orthorhombic YRhZn (Cmcm) by r²SCAN -> nearest neighbours (Rh–Zn) 2.62 Å, nearest neighbours (Y–Rh) 2.88 Å
orthorhombic Sr₂Cu (Pnma) by r2SCAN+rVV10 -> nearest neighbours (Cu–Cu) 2.47 Å, nearest neighbours (Sr–Cu) 3.12 Å
La2NiO4 (Cmce) by r2SCAN+U -> nearest neighbours (Ni–O) 1.97 Å, nearest neighbours (La–O) 2.34 Å
chalcopyrite ZnSnP₂ (I-42d) by r²SCAN -> nearest neighbours (Zn–P) 2.38 Å, nearest neighbours (Sn–P) 2.52 Å
monoclinic MnSnI₄ (C2/m) by r2SCAN+U+rVV10 -> nearest neighbours (Mn–I) 2.93 Å, nearest neighbours (Sn–I) 3.15 Å
double perovskite Ba₂InNbO₆ by r²SCAN -> nearest neighbours (Nb–O) 1.99 Å, nearest neighbours (In–O) 2.16 Å, nearest neighbours (Ba–O) 2.94 Å
orthorhombic La₂CuO₄ by r²SCAN -> nearest neighbours (Cu–O) 1.91 Å, nearest neighbours (La–O) 2.33 Å
trigonal Y₂P (P-3m1) by r2SCAN+rVV10 -> nearest neighbours (Y–P) 2.76 Å
BaHgSe2 (Pmc21) by r2SCAN+rVV10 -> nearest neighbours (Hg–Se) 2.48 Å, nearest neighbours (Ba–Se) 3.28 Å
wurtz-stannite Cu₂CdSiSe₄ by r²SCAN -> nearest neighbours (Si–Se) 2.30 Å, nearest neighbours (Cu–Se) 2.41 Å, nearest neighbours (Cd–Se) 2.64 Å
orthorhombic LaS₂ by r²SCAN -> nearest neighbours (S–S) 2.10 Å, nearest neighbours (La–S) 2.91 Å
telluropalladinite (Pd₉Te₄) by r²SCAN -> nearest neighbours (Pd–Te) 2.61 Å
triclinic GeAt₄O₁₂ (P-1) by r²SCAN -> nearest neighbours (Ge–O) 1.89 Å, nearest neighbours (At–O) 1.91 Å
Ba2IrSi (R3m) by r2SCAN+rVV10 -> nearest neighbours (Ir–Si) 2.43 Å, nearest neighbours (Ba–Ir) 3.32 Å, nearest neighbours (Ba–Si) 3.32 Å
orthorhombic V₂SiO₅ (Fddd) by r2SCAN+U -> nearest neighbours (Si–O) 1.62 Å, nearest neighbours (V–O) 1.97 Å
ZrRuP (Pnma) by r²SCAN -> nearest neighbours (Ru–P) 2.40 Å, nearest neighbours (Zr–P) 2.75 Å
cubic Sr₄Ir₆O₁₉ (I23) by r²SCAN -> nearest neighbours (Ir–O) 1.92 Å, nearest neighbours (Sr–O) 2.39 Å
hexagonal BaAgP (P6₃/mmc) by r2SCAN+rVV10 -> nearest neighbours (Ag–P) 2.59 Å, nearest neighbours (Ba–Ag) 3.41 Å
tetragonal U₂PtC₂ (I4/mmm) by r²SCAN -> nearest neighbours (Pt–C) 2.11 Å, nearest neighbours (U–C) 2.31 Å
cubic Ru₃Sn₇ (Im-3m) by r²SCAN -> nearest neighbours (Ru–Sn) 2.75 Å
rhombohedral Ba₂SrTeO₆ (R-3) by r²SCAN -> nearest neighbours (Te–O) 1.93 Å, nearest neighbours (Sr–O) 2.41 Å, nearest neighbours (Ba–O) 2.78 Å
orthorhombic YSBr (Pmmn) by r2SCAN+rVV10 -> nearest neighbours (Y–S) 2.71 Å, nearest neighbours (Y–Br) 2.81 Å
orthorhombic MoGe₂ by r²SCAN -> nearest neighbours (Ge–Ge) 2.53 Å, nearest neighbours (Mo–Ge) 2.58 Å
orthorhombic CaV₂O₅ (Pmmn) by r2SCAN+U -> nearest neighbours (V–O) 1.65 Å, nearest neighbours (Ca–O) 2.32 Å
orthorhombic BeSiN₂ (Pna2₁) by r²SCAN -> nearest neighbours (Si–N) 1.73 Å, nearest neighbours (Be–N) 1.76 Å
CuPtF6 (P-1) by r²SCAN -> nearest neighbours (Cu–F) 1.89 Å, nearest neighbours (Pt–F) 1.92 Å
CsB5O6(OH)4·2H2O (C2/c) by r2SCAN+rVV10 -> nearest neighbours (H–O) 0.98 Å, nearest neighbours (B–O) 1.35 Å, nearest neighbours (Cs–O) 3.06 Å
monoclinic CrF₄ (C2/c) by r2SCAN+U+rVV10 -> nearest neighbours (Cr–F) 1.70 Å
orthorhombic Ti₃VN₄ (Cmmm) by r²SCAN -> nearest neighbours (Ti–N) 2.10 Å, nearest neighbours (V–N) 2.11 Å
rocksalt ZrN (Fm-3m) by r²SCAN -> nearest neighbours (Zr–N) 2.29 Å
orthorhombic RuBr₂F (Immm) by r2SCAN+rVV10 -> nearest neighbours (Ru–F) 1.99 Å, nearest neighbours (Ru–Br) 2.49 Å
rhombohedral RaGa₂I₆ (R3) by r2SCAN+rVV10 -> nearest neighbours (Ga–Ga) 2.41 Å, nearest neighbours (Ga–I) 2.61 Å, nearest neighbours (Ra–I) 3.56 Å